Computed values

- wurtzite gallium mononitride [P6₃mc], Li replacing Ga, uncharged, 2 unpaired e⁻: DFT (PBEsol) (remark: from a small supercell, whose images affect the defect strongly; sensitive to a small gap between the defect's levels) Li–N bond-stretching force constant (2 nearest N neighbours) 1.3 eV/Å², k_stretch(Li–N) for the 3rd nearest N 1.4 eV/Å², spring constant along the line from lithium to the 4th closest nitrogen atom 1.0 eV/Å²